Computed values

With TM, we obtain for mawsonite (Cu₆Fe₂SnS₈) ((001) in-plane biaxial strain of +3%) (remark: not the ground state) a magnetic moment per atom of 0.4 μ_B/atom.

Calculations on CaTlO₆I (space group P312, no. 149) with r2SCAN (remark: doubtful) yield a directionally averaged hole effective mass (harmonic mean) of 4.609 m_0.